{"formula": "W on Mo's site in a stack of monoclinic HfO2(010) between Mo(110) electrodes with 5.6 more O per nm²", "case": "interface 1, electrode-side interfacial plane, coordination 9 Mo + 2 O, 9.4×10^13 cm^-2", "xc": "DFT (PBEsol)", "remark": "one site in one model; only its sign was checked against measurements", "shift of the electron barrier (positive if the effective work function rises) [eV]": -0.02}
{"formula": "C_i in a supercell of m-HfO₂(010) between TiN(001) electrode slabs with an added 3.7 O per nm²", "case": "defect density = 9.4×10¹³ cm⁻², located in the electrode's outer plane at interface 1", "xc": "LAK", "remark": "one site in one model; another form of the defect shifts it differently; only its sign was checked against measurements", "shift of the electron barrier (positive if the effective work function rises) [eV]": 0.04}